At the PET-OMAD-S (machine-learned potential) level, the (10-10) surface of Zr6GeSb2 [P-62m] (6.5 Å film) shows a surface energy γ of 1.54 J m-2. When CuSbS2 (Pnma) is measured, the optical gap is 1.5 eV (surface oxidised to antimony oxide, optical measurements). According to optB88-vdW, Ga replacing Sb in chalcostibite CuSbS₂ (1-in-8 replacement) has a computed largest Eg near the Fermi energy of 0.673 eV and a computed gap between the highest occupied and lowest unoccupied levels of 0.673 eV. According to vdW-DF-C09, Ir replacing Sr in tetragonal SrHfO₃ [I4/mcm, no. 140] (1-in-6 replacement) has a total spin magnetic moment of the cell of 3 μB and a largest local magnetic moment (spin contribution) of 2.256 μB. According to SCAN, ZrVN₂ [P4/mmm, no. 123] has a density of electronic states g(E) within roughly 0.4 eV on either side of the Fermi level of 0.398 states/eV per atom, a spin polarization P close to the Fermi level of 53.37 %, a largest local magnetic moment (spin contribution) of 1.949 μB and a mixing energy relative to ZrN and VN in the Fm-3m structure of 6.651 meV per atom. According to HSE06+D3(BJ), TaPt₂S₃Se₃ [P3m1, no. 156] has a density of electronic states g(E) within roughly 0.4 eV on either side of the Fermi level of 0.177 states/eV per atom. At the rVV10 level, a neutral missing Se atom (site 3 of 9) in ordered PtSe₁.₈Te₀.₂ [P3m1, no. 156] (45 atoms per supercell, pure elements as reference) shows an energy of formation of 1.44 eV. According to MS-PBEl, the (110) facet of YbGa [Pm-3m, no. 221] (film thickness 10.0 Å) has a density of electronic states g(E) within roughly 0.2 eV on either side of the Fermi level of 0.606 states/eV per atom. At the AM05 level, the neutral B interstitial in ScZrCu₁₀ [Pmmm, no. 47] (24 atoms per supercell, pure elements as reference) (remark: doubtful: it includes the strain energy of another functional's geometry) shows an energy of formation of 0.36 eV. At the HSE06 hybrid DFT level, the (100) surface of Pt4In [I4/m] (12.5 Å film) (remark: doubtful: it includes the strain energy of another functional's geometry) shows a surface energy γ of 1.68 J m-2. At the DFT-LDA level, a neutral Se-on-Mo antisite (site 3 of 3) in Mo3ReS4Se4 [Pmm2] (24-atom cell, from the pure elements) (remark: doubtful: it includes the strain energy of another functional's geometry) shows an energy of formation of 5.82 eV. According to MS-B86bl, a neutral missing Sb atom in Au₂InSn₂Sb [R3m, no. 160] (24-atom host supercell) has a density of electronic states g(E) within roughly 0.4 eV on either side of the Fermi level of 0.412 states/eV per atom. At the HSE06 hybrid DFT level, the (100) facet of ordered Mg₀.₄Cd₀.₆S [Imm2, no. 44] (film thickness 8.1 Å) shows an average nearest-neighbour interatomic distance of 2.431 Å, a height difference between the highest and lowest nuclei in the film of 6.582 Å and a minimum interatomic distance of 2.366 Å.